[r2SCAN+SOC] Ti2InC MAX phase (remark: The undoped crystal's own electrons and holes change the coefficient by 10 μV/K or more up to 10²¹ per cm³ at 300 K, up to 10²¹ at 600 K and up to 10²¹ at 900 K, and the second set's often at heavier doping and lower temperature too. Those values hang on the overlap, and on giving electrons and holes the same relaxation time. r2SCAN can close a real gap. HSE06 gives these bands no gap): S_undoped(300 K) = 7 μV K⁻¹, S_undoped(600 K) = 13 μV K⁻¹, S_undoped(900 K) = 19 μV K⁻¹